Simulation summary

## ScN (space group #225), under (001)[110] shear, all other stress components relaxed
HSE06 on r2SCAN geometries results
remark: the same calculation in r2SCAN missed its lab check; in r2SCAN an instability sets in before the peak
theoretical shear strength estimated at the r2SCAN peak-stress strain: 30.6 GPa

## CdSe (space group P63mc), wurtzite structure, in shear on (0001) along [2-1-10], other stresses relaxed
GGA-PBEsol results
remark: the same calculation in r2SCAN missed its lab check
theoretical strength in shear τ_th (first local maximum of the Cauchy stress): 2.32 GPa

## WS2 (space group P63/mmc), 2H polytype, in shear on (0001) along [2-1-10], other stresses relaxed
rev-vdW-DF2 results
remark: the same calculation in r2SCAN+rVV10 missed its lab check
theoretical strength in shear τ_th (first local maximum of the Cauchy stress): 0.69 GPa

## BeTe (space group F-43m), in shear on (111) along [11-2], other stresses relaxed
RPBE results
remark: the same calculation in r2SCAN missed its lab check; another distortion may set in much earlier
theoretical strength in shear τ_th (first local maximum of the Cauchy stress): 6.57 GPa

## TiO2 (space group #141), anatase structure, shear on the (001) plane along [010], all other stress components relaxed
HSE06 on r2SCAN geometries results
remark: the same calculation in r2SCAN missed its lab check; in r2SCAN an instability sets in before the peak
theoretical shear strength estimated at the r2SCAN peak-stress strain: 7.53 GPa

## InP (space group #216), ordered alloy with Mg on 1 of 8 In sites, electrically neutral F-43m cell of In7MgP8, shear loading along [11-2] on (111), fully relaxed apart from the imposed shear
r²SCAN results
remark: not checked against measurements; earlier instabilities weren't tested
theoretical strength in shear τ_th (first local maximum of the Cauchy stress): 3.97 GPa
γ_eng at τ_peak: 38.5 %
Δτ_ideal/τ_ideal(pure host): -16.5 %

## CuPd (space group #221), under (110)[1-11] shear, all other stress components relaxed
RPBE results
remark: the same calculation in r2SCAN missed its lab check; so low a stress is rough, and there may be a later peak; in r2SCAN an instability sets in before the peak
theoretical strength in shear τ_th (first local maximum of the Cauchy stress): 1.06 GPa

## Cu3Sn (space group #59), D0a, axes ordered b < c < a, shear system (010)[100] with the remaining five stress components relaxed
r²SCAN results
remark: this method missed its lab check
theoretical strength in shear τ_th (first local maximum of the Cauchy stress): 5.82 GPa
normalized ideal shear strength τ_max/G: 0.094

## LiF (space group #225), under (001)[110] shear, all other stress components relaxed
GGA-PBEsol results
remark: the same calculation in r2SCAN missed its lab check
theoretical strength in shear τ_th (first local maximum of the Cauchy stress): 9.43 GPa

## Si (space group #227), ordered alloy with Te on 1 of 16 Si sites, electrically neutral R3m cell of Si15Te, shear loading along [11-2] on (111), fully relaxed apart from the imposed shear
RPBE results
remark: not checked against measurements; another distortion may set in much earlier; the structure may change to another form before the highest stress; the cell distorts with no load, and only one orientation of that was followed; a metastable form, as the cell has a lower one with no load; earlier instabilities weren't tested; the guest probably rearranges at a first, lower peak
ideal shear strength (a later, higher peak of the true stress): 6.10 GPa

## MoS2 (space group #194), 2H, (10-10)[-12-10] shear, all other stress components relaxed
HSE06 on r2SCAN+rVV10 geometries results
remark: the same calculation in r2SCAN+rVV10 missed its lab check; in r2SCAN+rVV10 an instability sets in before the peak
ideal shear strength (estimated at r2SCAN+rVV10's peak strain): 12.1 GPa

## NbSi2 (space group #180), C40 phase, pure shear stress on the (0001) plane in the [01-10] direction
r²SCAN results
remark: this method missed its lab check
theoretical strength in shear τ_th (first local maximum of the Cauchy stress): 23.0 GPa
normalized ideal shear strength τ_max/G: 0.158